Computed values

* FeGeN2 (P63/mmc, No. 194): r2SCAN (remark: without LO-TO splitting) ω_max(Γ) 673 cm-1